At the r2SCAN+rVV10 level, one N2 molecule in Si4O5N2 (amorphous) (at one cell's bottleneck, in a ring of 7 Si, 3 N and 4 O atoms, centred 2.18 Å from the nearest atom of the undisturbed glass, closest contact N to O 2.36 Å) (remark: not checked against measurements; a learned potential made the glass) shows a permeation activation energy EP (maximum along the most favorable pathway through the glass, measured from the free gas) of 2.25 eV, an overall diffusion barrier along the optimal minimum-energy path (MEP) through the glass, referenced to the lowest-energy site of 2.34 eV and a change in the permeation barrier due to zero-point motion of 0.07 eV. According to r2SCAN on r2SCAN+rVV10 geometries, one He atom in fluorosilicate glass (SiOF) with 7 atomic percent fluorine (model composition Si36F8O68) (at one cell's bottleneck, in a ring of 7 Si and 7 O atoms, centred 2.1 Å from the nearest atom of the undisturbed glass, closest contact He to O 2.37 Å) (remark: not checked against measurements; the glass is a bond-switching model) has a permeation activation energy EP (maximum along the most favorable pathway through the glass, measured from the free gas) of 0.21 eV and an overall diffusion barrier along the optimal minimum-energy path (MEP) through the glass, referenced to the lowest-energy site of 0.22 eV. At the rev-vdW-DF2 on r2SCAN+rVV10 geometries level, one Kr atom in hydrogenated amorphous carbon (a-C:H) with 36% H (modelled as C96H54) (at one cell's bottleneck, in a ring of 21 C atoms, centred 1.72 Å from the nearest atom of the undisturbed glass, closest contact Kr to H 2.11 Å) (remark: not checked against measurements; the glass is a bond-switching model) shows a permeation activation energy EP (maximum along the most favorable pathway through the glass, measured from the free gas) of 2.93 eV and an overall diffusion barrier along the optimal minimum-energy path (MEP) through the glass, referenced to the lowest-energy site of 2.29 eV. According to rev-vdW-DF2 on r2SCAN+rVV10 geometries, one Ar atom in organosilicate glass (SiCOH) with two methyl groups to three Si (modelled as Si27C18O45H54) (at one cell's bottleneck, centred 1.8 Å from the nearest atom of the undisturbed glass, closest contact Ar to H 2.74 Å) (remark: not checked against measurements; the glass is a bond-switching model) has a permeation activation energy EP (maximum along the most favorable pathway through the glass, measured from the free gas) of 0.08 eV and an overall diffusion barrier along the optimal minimum-energy path (MEP) through the glass, referenced to the lowest-energy site of 0.29 eV. At the rev-vdW-DF2 on r2SCAN+rVV10 geometries level, one Ar atom in non-crystalline SiOₓ of composition x = 1.75 (Si40O70 cell) (at one cell's bottleneck, in a ring of 7 Si and 6 O atoms, centred 2.44 Å from the nearest atom of the undisturbed glass, closest contact Ar to O 2.71 Å) (remark: not checked against measurements; the glass is a bond-switching model) shows a permeation activation energy EP (maximum along the most favorable pathway through the glass, measured from the free gas) of 0.71 eV and an overall diffusion barrier along the optimal minimum-energy path (MEP) through the glass, referenced to the lowest-energy site of 0.94 eV. At the r2SCAN on r2SCAN+rVV10 geometries level, one HF molecule in hydrogenated amorphous silicon carbide (SiC:H) with 42% H (modelled as Si40C44H60) (at one cell's bottleneck, centred 1.34 Å from the nearest atom of the undisturbed glass, closest contact H to H 1.24 Å) (remark: not checked against measurements; the glass is a bond-switching model) shows a permeation activation energy EP (maximum along the most favorable pathway through the glass, measured from the free gas) of 0.22 eV and an overall diffusion barrier along the optimal minimum-energy path (MEP) through the glass, referenced to the lowest-energy site of 0.53 eV. According to r2SCAN on r2SCAN+rVV10 geometries, one HCl molecule in amorphous organosilicate dielectric (SiCOH) averaging 0.33 methyl groups per silicon atom (simulated as Si30C10O55H30) (at one cell's bottleneck, centred 1.31 Å from the nearest atom of the undisturbed glass, closest contact H to H 2.37 Å) (remark: not checked against measurements; the glass is a bond-switching model; what the saddle joins is unconfirmed; a lower path may be missing; the top is approximate, as no saddle converged) has a permeation activation energy EP (maximum along the most favorable pathway through the glass, measured from the free gas) of 0.79 eV and an overall diffusion barrier along the optimal minimum-energy path (MEP) through the glass, referenced to the lowest-energy site of 1.02 eV. At the r2SCAN+rVV10 level, one Ne atom in densified form of amorphous SiO2 (remark: not checked against measurements; the glass is a bond-switching model) shows a median of ETS − E_gas for permeation over 5 cells (TS: highest point of the easiest path through the glass, gas: free-gas reference state) of 0.82 eV, a zero-point-corrected permeation barrier (maximum along the most favorable pathway through the glass, referenced to the isolated gas-phase species, median of 5 simulation cells) of 0.86 eV, an activation energy for diffusion, from the most stable site to the top of the easiest path through the glass (median of 5 cells) of 0.98 eV and a ZPVE-corrected diffusion energy barrier (top of the easiest percolation path through the glass, lowest-energy site taken as zero, median over 5 cells) of 1.00 eV.